- SiO2(101) (α-cristobalite, 4.9 single silanols/nm²), reaction O-AlMe(OiPr)* + H2 → O-AlH(OiPr)* + CH4 (co-reactant's ligand exchange; following O-H* + AlMe2(OiPr) → O-AlMe(OiPr)* + CH4; the grafted Al is bonded to one O and one OH of the surface), slab area 1.63 nm² per cell: transition-state theory on RPBE//r²SCAN+rVV10 (remark: r2SCAN+rVV10 missed its lab check on barriers) lg(r/s⁻¹) per vacant site for reaction from the gas phase at 100 °C and 1 Torr -25.3, lg(r/s⁻¹) per vacant site for reaction from the gas phase at 200 °C and 1 Torr -19.2, lg(r/s⁻¹) per vacant site for reaction from the gas phase at 300 °C and 1 Torr -15.3, lg(r/s⁻¹) per vacant site for reaction from the gas phase at 400 °C and 1 Torr -12.5
- (OH + H)/Ge(100)-(2×1) (one pair on each dimer, every OH on the same side of the row), etch step (*Ge)2(*GeH)Ge(OH) + HCl(g) → (*Ge)2GeCl(OH) + *GeH2 (HCl breaking the Ge-Ge dimer bond), at the Ge (initially O 1.80 Å, Ge 2.44/2.45/2.51 Å) where the 2.51 Å bond breaks, 1.28 nm² cell area: transition-state theory on RPBE//r²SCAN+rVV10 (remark: r2SCAN+rVV10 missed its lab check on barriers; a higher saddle may lie on the way; a lower path may exist) log10 of the rate of passage through the TS in s⁻¹ per free site from the gas-phase reactant at 1 Torr and 25 °C -19.9, log10 of the rate of passage through the TS in s⁻¹ per free site from the gas-phase reactant at 1 Torr and 250 °C -10.2, log10 of the rate of passage through the TS in s⁻¹ per free site from the gas-phase reactant at 1 Torr and 600 °C -4.9
- Si(111), with one H on each top Si atom, etch step (*Si)3SiCl + HF(g) → (*Si)2SiClF + *SiH (HF breaking the Si-Si back bond), 1.15 nm² cell: transition-state theory on RPBE//r²SCAN+rVV10 (remark: r2SCAN+rVV10 missed its lab check on barriers; other bonds change too) log10 of the rate of passage through the TS in s⁻¹ per free site from the gas-phase reactant at 1 Torr and 25 °C -31.3, log10 of the rate of passage through the TS in s⁻¹ per free site from the gas-phase reactant at 1 Torr and 250 °C -16.6, log10 of the rate of passage through the TS in s⁻¹ per free site from the gas-phase reactant at 1 Torr and 600 °C -8.6
- β-ZrF4(-111) slab, ligand transfer F* + B(CH3)3 → CH3* + BF(CH3)2, which hands CH3 to a top Zr atom (originally bonded to 6 F), 1.80 nm^2 surface supercell: transition-state theory on HSE06-D3(BJ)//r²SCAN+rVV10 (remark: r2SCAN+rVV10 missed its lab check on barriers; a lower path may exist; the products lie above the transition state) lg(r/s⁻¹) per free surface site at 150 °C, starting from the gas at a pressure of 1 Torr -9.2, lg(r/s⁻¹) per free surface site at 250 °C, starting from the gas at a pressure of 1 Torr -7.5, lg(r/s⁻¹) per free surface site at 350 °C, starting from the gas at a pressure of 1 Torr -6.3, log10 of the rate coefficient in s⁻¹ for crossing the activation barrier from the adsorbed state, 150 °C -1.7, log10 of the rate coefficient in s⁻¹ for crossing the activation barrier from the adsorbed state, 250 °C 0.6, log10 of the rate coefficient in s⁻¹ for crossing the activation barrier from the adsorbed state, 350 °C 2.2
- β-Si3N4(0001) with respective NH2 and NH surface densities of 6.0 and 6.0 nm⁻², reaction N-Ta(NtBu)(NEt2)2* + N2H4 → N-Ta(NtBu)(NEt2)(NHNH2)* + HNEt2 (co-reactant's ligand exchange; following N-H* + Ta(NtBu)(NEt2)3 → N-Ta(NtBu)(NEt2)2* + HNEt2; the grafted Ta is bonded to one NH of the surface), slab area 1.50 nm² per cell: transition-state theory on rev-vdW-DF2//r²SCAN+rVV10 (remark: r2SCAN+rVV10 missed its lab check on barriers; a higher saddle may lie on the way) lg(r/s⁻¹) per vacant site for reaction from the gas phase at 100 °C and 1 Torr -4.9, lg(r/s⁻¹) per vacant site for reaction from the gas phase at 200 °C and 1 Torr -3.7, lg(r/s⁻¹) per vacant site for reaction from the gas phase at 300 °C and 1 Torr -2.8, lg(r/s⁻¹) per vacant site for reaction from the gas phase at 400 °C and 1 Torr -2.2, log10(kf/s⁻¹) at 100 °C starting from the adsorbed pre-reaction complex 0.3, log10(kf/s⁻¹) at 200 °C starting from the adsorbed pre-reaction complex 2.7
- hydrogen-passivated Si0.5Ge0.5(100)-2×1 surface with a single H bonded to every dimer atom, etch step (*Ge)2(*SiH)Ge• + CHF3(g) → (*Ge)2(*SiH)GeF + CHF2(g) (the dangling bond taking F from CHF3), supercell cross-section 1.22 nm²: transition-state theory on RPBE//r²SCAN+rVV10 (remark: r2SCAN+rVV10 missed its lab check on barriers; one random arrangement of the alloy; semilocal DFT tends to lower or remove radicals' barriers) log10 of the rate of passage through the TS in s⁻¹ per free site from the gas-phase reactant at 1 Torr and 25 °C -19.9, log10 of the rate of passage through the TS in s⁻¹ per free site from the gas-phase reactant at 1 Torr and 250 °C -10.0, log10 of the rate of passage through the TS in s⁻¹ per free site from the gas-phase reactant at 1 Torr and 600 °C -4.4
- β phase of the clean GaAs(001)-c(4×4) surface, reaction Bi(CH3)3(g) → Bi(CH3)2* + CH3* (dissociative adsorption) at the two atoms of one dimer (bare As and bare As), site: central dimer of a block, cell area: 1.28 nm²: transition-state theory on r²SCAN+rVV10 (remark: this method missed its lab check on barriers) log rate (base 10, s⁻¹ per free site) with the gas at 1 Torr as the initial state, at 400 °C -9.5, log rate (base 10, s⁻¹ per free site) with the gas at 1 Torr as the initial state, at 550 °C -7.3, log rate (base 10, s⁻¹ per free site) with the gas at 1 Torr as the initial state, at 700 °C -5.8, lg(k/s⁻¹), adsorbed state → TS, at 400 °C -1.0, lg(k/s⁻¹), adsorbed state → TS, at 550 °C 1.6, lg(k/s⁻¹), adsorbed state → TS, at 700 °C 3.4
- H-covered AlN(000-1), reaction AlCH3(g) + H* → AlH(CH3)* (insertion in a surface bond) at a surface N atom, one top atom in four left bare, the rest capped with H, 1.00 nm² cell: transition-state theory on rev-vdW-DF2//r²SCAN+rVV10 (remark: not checked against measurements) lg(r/s⁻¹) per vacant site for reaction from the gas phase at 1600 °C and 1 Torr 4.4, log10(kf/s⁻¹) at 1100 °C starting from the adsorbed pre-reaction complex 10.6, log10(kf/s⁻¹) at 1350 °C starting from the adsorbed pre-reaction complex 11.0, log10(kf/s⁻¹) at 1600 °C starting from the adsorbed pre-reaction complex 11.3